Computed values

formula; space group; system; functional; heat-carrier mean free path (median) [nm]; median vg of heat-carrying phonons [km s⁻¹]; median lifetime of heat-carrying phonons [ps]
triclinic CuNbO₃F; P1̄; T/K = 300; r²SCAN; 31; 3.0; 9.1